## rhombohedral RuRh₂Pd (112̄0) surface [R3̄m], thickness t = 4.0 Å
r²SCAN+SOC results
electron work function: 4.39 eV

## orthorhombic GeSiCSn (010) surface [Pmm2], thickness t = 5.6 Å
BEEF-vdW results
remark: doubtful
electron work function: 4.79 eV

## Y6In2N [Fm-3m], (111) surface, 5.5 Å film
HSE06 hybrid DFT results
electron work function: 3.76 eV

## monoclinic FePdNi₄ (110) surface [C2/m], thickness t = 12.8 Å
r2SCAN meta-GGA results
electron work function: 4.49 eV

## hexagonal Ta₂CN (112̄0) surface [P6̄m2], thickness t = 4.5 Å
r²SCAN+SOC results
electron work function: 4.22 eV

## tetragonal LaPdSb₂ (100) surface [P4/nmm], thickness t = 8.9 Å
r2SCAN meta-GGA results
electron work function: 3.83 eV

## WIrCo2 [Cmcm], (001) surface, 8.3 Å film
HSE06 hybrid DFT results
remark: doubtful
electron work function: 4.92 eV

## WRhPt [Imm2], (100) surface, 6.8 Å film
HSE06 hybrid DFT results
electron work function: 4.64 eV

## trigonal RuRh (101̄0) surface [P3̄m1], thickness t = 9.3 Å
r²SCAN+SOC results
electron work function: 4.89 eV

## orthorhombic Au₆Ag₂Ge (010) surface [Cmmm], thickness t = 14.1 Å
r²SCAN+SOC results
electron work function: 4.94 eV

## orthorhombic CaNiGa₂ (001) surface [Cmcm], thickness t = 13.8 Å
r2SCAN meta-GGA results
electron work function: 4.16 eV

## Ag₈Zn₂Ga, film, in (001) orientation,, film thickness ~12 Å, plane indexed on the ordered lattice, Au replacing the outermost Ag atoms
DFT (PBEsol) results
electron work function: 4.58 eV

## Sr2Pd2Ga [Fdd2], (100) surface, 10.1 Å film
HSE06 hybrid DFT results
electron work function: 2.88 eV

## tetragonal Ti₅Au₂Al (100) surface [I4/mmm], thickness t = 4.0 Å
HSE06 hybrid DFT results
electron work function: 3.85 eV

## orthorhombic La₃Ga₃Ge (010) surface [Imm2], thickness t = 6.6 Å
DFT (PBEsol) results
electron work function: 3.40 eV

## hexagonal AuInBi (112̄0) surface [P6₃mc], thickness t = 9.0 Å
HSE12s results
remark: doubtful
electron work function: 3.85 eV